Computed values

Compound & System & Method & Highest occupied level of the slab (after the step, with any gaseous product gone, relative to vacuum) [eV] & Lowest unoccupied level of the slab (after the step, with any gaseous product gone, relative to vacuum) [eV] & Change in the cell's outward dipole (after the step, with any gaseous product gone, from the surface before the step) [e Å] \\
\hline
α-cristobalite SiO2(101) with 4.9 Si-CH3 per nm² & etch step (*O)3Si(CH3) + HF(g) + HF(g) → (*O)3SiF + CH4(g) + HF(g) (HF replacing CH3, with a second HF as the proton's relay), 1.63 nm² cell & r²SCAN+rVV10 & -7.53 & -0.75 & -0.20 \\